Computed values

[optB88-vdW] barium iridate in P6₃mc, No. 186, (112̄0) facet, 11.4 Å thick (remark: doubtful): work function Φ = 3.9 eV
[LDA] Pd2Au2Al in I4/mmm, (001) surface, 9.0 Å film: work function Φ = 5.0 eV